Calculations on an O atom (in ClMoO2; bonded to Mo, and to Hf of the surface; one of 2 alike) of the adsorbed product of the step O-H* + MoO2Cl2 → O-MoO2Cl* + HCl on hydroxylated monoclinic HfO2(-111), with 2.3 terminal OH and 2.3 bridging OH per nm² (coverage 0.76 per nm²) with r2SCAN ΔSCF on r2SCAN+rVV10 geometries (remark: not checked against measurements; the product may have lower forms) yield an O 1s BE shift (reference: O attached to Mo in MoO<sub>2</sub>Cl<sub>2</sub> vapor) of -2.42 eV, an initial-state O 1s chemical shift referenced to Mo-bonded O in the free MoO<sub>2</sub>Cl<sub>2</sub> molecule of -0.98 eV and a core-hole screening part of the O 1s CLS relative to O bonded to Mo in an isolated MoO<sub>2</sub>Cl<sub>2</sub> molecule of -1.44 eV.
Calculations on Hf on free-standing graphene with an O_4 divacancy (O substituting rim carbons) with r2SCAN+rVV10 (remark: not checked against measurements; leaving the opening costs more) yield a through-sheet diffusion barrier from where the atom lands of 1.50 eV.
With ωB97M-V/SMD//B3LYP-D4, we obtain for the fourth transition state in the aqueous cleavage of the Si-Sn bond of SiH2(OH)-SnH3 (a cluster model of SiGeSn) by HF2⁻ (3 further explicit waters, etchant at 1 mol/L, direct path with no adduct; at this point: 2 H transfers) an intrinsic atomic orbital partial charge on the central silicon atom of 1.46 e and a charge of the departing Sn atom in the intrinsic atomic orbital basis of 0.13 e.
Calculations on the reaction Hf(MeCp)2Me(OMe) → Hf(MeCp)2Me* + OMe* (Hf(MeCp)2Me(OMe) = methoxo(methyl)bis(methylcyclopentadienyl)hafnium) on bare Mo(110) surface (lateral cell area: 1.12 nm²) with r2SCAN+rVV10 (remark: this method missed its lab check on barriers; a higher saddle may lie on the way; crowded by its periodic images; the adsorbed molecule has a nearly broken bond) yield a ΔE‡ (from the adsorbed state) of 0.66 eV.